Calculated properties

α-cristobalite SiO2(101) with 4.9 single silanols per nm², C atom (in C10H12HfLaO3; bonded to H, 2 C and La; one of 10 alike) of the adsorbed product of the step Hf-O-H* + LaCp3 → Hf-O-La(C5H5)2* + CpH (earlier: HfCl4 binds at O-H and loses Cl as HCl, then H2O replaces the grafted group's Cl with OH, releasing HCl (three times)), coverage 0.61 per nm² by PBEsol ΔSCF on r2SCAN+rVV10 geometries (remark: not checked against measurements; the product may have lower forms; less sure, as electrons probably drifted into a level that the hole pulls down) => core-level C 1s binding-energy shift (relative to C bonded to H, 2 C and La in gaseous LaCp3) 0.07 eV
Mo(110), with half a layer of O in threefold hollows (2×1), C atom (bonded to H and 2 C; one of 5 alike) of intact adsorbed benzaldehyde, coverage 0.89 per nm² by r2SCAN ΔSCF on r2SCAN+rVV10 geometries (remark: not checked against measurements) => core-level C 1s binding-energy shift (relative to C bonded to H and 2 C in gaseous benzaldehyde, 1.38 and 1.39 Å from its heavy neighbours, after adding the adsorbate-free surface's work function) -1.74 eV, initial-state part of the C 1s shift (relative to C bonded to H and 2 C in gaseous benzaldehyde, 1.38 and 1.39 Å from its heavy neighbours, after adding the adsorbate-free surface's work function) 0.22 eV, final-state (screening) part of the C 1s shift (relative to C bonded to H and 2 C in gaseous benzaldehyde, 1.38 and 1.39 Å from its heavy neighbours, after adding the adsorbate-free surface's work function) -1.96 eV
H/Si(100)-(2×1) (1 ML, one H per dimer atom), C atom (in C5H13AlO; bonded to 3 H and C; one of 2 alike) of reacted AlMe2(OiPr) (inserted into a surface Si-Si bond), adsorption density 0.85 nm⁻² by r2SCAN ΔSCF on r2SCAN+rVV10 geometries (remark: not checked against measurements; other products may be lower) => C 1s ΔBE relative to C bound to 3 H and C in gas-phase DMAI -0.37 eV, initial-state part of the C 1s shift (relative to C bonded to 3 H and C in gaseous AlMe2(OiPr)) 1.04 eV, final-state (screening) part of the C 1s shift (relative to C bonded to 3 H and C in gaseous AlMe2(OiPr)) -1.41 eV
clean (110) surface of RuAl, C atom (bonded to H, O and 2 C) of intact adsorbed iPrOH, adsorption density 1.00 nm⁻² by r2SCAN ΔSCF on r2SCAN+rVV10 geometries (remark: not checked against measurements) => core-level C 1s binding-energy shift (relative to C bonded to H, O and 2 C in gaseous iPrOH, after adding the adsorbate-free surface's work function) -0.70 eV, initial-state part of the C 1s shift (relative to C bonded to H, O and 2 C in gaseous iPrOH, after adding the adsorbate-free surface's work function) 1.47 eV, final-state (screening) part of the C 1s shift (relative to C bonded to H, O and 2 C in gaseous iPrOH, after adding the adsorbate-free surface's work function) -2.17 eV
clean (110) surface of NiAl, C atom (in C4F4; bonded to 2 C, and to Ni and Al of the surface) of reacted hexafluorobutadiene (split into 2 × F (on Al) and C4F4 (on Al and Ni)), adsorption density 1.08 nm⁻² by RPBE ΔSCF on r2SCAN+rVV10 geometries (remark: not checked against measurements; other products may be lower) => core-level C 1s binding-energy shift (relative to C bonded to 2 C and F in gaseous C4F6, after adding the adsorbate-free surface's work function) -5.08 eV
hydroxyl-covered (0001) face of alpha-Al2O3 bearing 15.3 bridged OH groups per square nanometre, C atom (in C8H8O2Ru; bonded to 2 H and 2 C; one of 2 alike) of the adsorbed product of the step Ru(chd)(CO)3 → Ru(chd)(CO)2* + CO (chd = 1,3-cyclohexadiene), adsorption density 0.73 nm⁻² by r2SCAN ΔSCF on r2SCAN+rVV10 geometries (remark: not checked against measurements; the product may have lower forms) => core-level C 1s binding-energy shift (relative to C bonded to 2 H and 2 C in gaseous Ru(chd)(CO)3) -1.37 eV, initial-state part of the C 1s shift (relative to C bonded to 2 H and 2 C in gaseous Ru(chd)(CO)3) -0.72 eV, final-state (screening) part of the C 1s shift (relative to C bonded to 2 H and 2 C in gaseous Ru(chd)(CO)3) -0.65 eV
amorphous InGaZnO4 bearing 6.9 OH groups per square nanometer, C atom (bonded to 3 H and N; one of 10 alike) of intact adsorbed Ta(NMe2)5, adsorption density 0.86 nm⁻² by r2SCAN ΔSCF on r2SCAN+rVV10 geometries (remark: not checked against measurements; one small patch, and a learned potential made the glass; the surface is metastable, as it has a lower form; at best metastable, as a reacted form is lower) => core-level C 1s binding-energy shift (relative to C bonded to 3 H and N in gaseous Ta(NMe2)5) -1.01 eV, initial-state part of the C 1s shift (relative to C bonded to 3 H and N in gaseous Ta(NMe2)5) 0.18 eV, final-state (screening) part of the C 1s shift (relative to C bonded to 3 H and N in gaseous Ta(NMe2)5) -1.19 eV
Ru(0001), with a quarter layer of O in hcp hollows (2×2), C atom (bonded to 3 H and Si; C-Si 1.90 Å) of intact adsorbed SiMe4, coverage 0.99 per nm² by r2SCAN ΔSCF on r2SCAN+rVV10 geometries (remark: not checked against measurements) => core-level C 1s binding-energy shift (relative to C bonded to 3 H and Si in gaseous SiMe4, after adding the adsorbate-free surface's work function) -1.07 eV, initial-state part of the C 1s shift (relative to C bonded to 3 H and Si in gaseous SiMe4, after adding the adsorbate-free surface's work function) 1.49 eV, final-state (screening) part of the C 1s shift (relative to C bonded to 3 H and Si in gaseous SiMe4, after adding the adsorbate-free surface's work function) -2.56 eV
bare Co(0001) slab, C atom (in CH3S; bonded to 3 H and S) of reacted MeSH (split into CH3S (on Co) and H (on Co)), adsorption density 1.19 nm⁻² by RPBE ΔSCF on r2SCAN+rVV10 geometries (remark: not checked against measurements; other products may be lower) => core-level C 1s binding-energy shift (relative to C bonded to 3 H and S in gaseous MeSH, after adding the adsorbate-free surface's work function) -1.97 eV
adsorbate-free CoSi2(111) cut to expose an intact Si-Co-Si sandwich layer, C atom (in C2H5; bonded to 3 H and C) of reacted ZnEt2 (split into C2H5Zn (on Co and Si) and C2H5 (on Si)), adsorption density 0.91 nm⁻² by PBEsol ΔSCF on r2SCAN+rVV10 geometries (remark: not checked against measurements; other products may be lower) => C 1s BE shift referenced to C with 3 H and one C as bonded neighbours in diethyl zinc vapour, after addition of the adsorbate-free substrate's work function -1.30 eV
SiO2 on the {0001} faces of 4H-SiC (structural model 4), C atom (bonded to 3 Si at 1.80 Å; 0.0 Å from the defect's centre; 0.8 Å into the 4H-SiC from the interface at the C face (000-1) of 4H-SiC) at a C dangling bond (backed by three Si) (charge -1; 0.8 Å into the 4H-SiC from the interface at the C face (000-1) of 4H-SiC) in a stack by HSE06 ΔSCF (remark: atoms' shifts narrowly missed their lab check; one small model of the interface) => change in the same atom's C 1s binding energy on introducing the defect -2.40 eV
hydroxylated (-111) face of monoclinic-phase HfO2 bearing 2.3 terminal and 2.3 bridging OH groups per square nanometer, C atom (bonded to H, 2 C and Ru, and to Hf of the surface) of intact adsorbed RuCp2, adsorption density 0.76 nm⁻² by r2SCAN ΔSCF on r2SCAN+rVV10 geometries (remark: not checked against measurements) => core-level C 1s binding-energy shift (relative to C bonded to H, 2 C and Ru in gaseous RuCp2) -0.38 eV, initial-state part of the C 1s shift (relative to C bonded to H, 2 C and Ru in gaseous RuCp2) 0.71 eV, final-state (screening) part of the C 1s shift (relative to C bonded to H, 2 C and Ru in gaseous RuCp2) -1.09 eV